First-principles data

FeGa3 in P42/mnm | r2SCAN | bulk modulus K 118 GPa
3R-MoS₂ | the RPA on parting layers (on PBEsol's orbitals, with rev-vdW-DF2's spacing and relaxation) | RPA interlayer binding energy 22.2 meV/Å^2